formula & case & functional & remark & transition level above valence band of orthorhombic HfO2 (+2/+1) [eV] \\
\hline
an O vacancy near the interface of orthorhombic HfO2(100) on amorphous SiO2 & 0.7 Å into the orthorhombic HfO2 from interface 1 & r2SCAN & one site in one model; a metastable level in HSE06; the defect moves or rebonds away from this site; the same calculation in HSE06 missed its lab check & 4.78 \\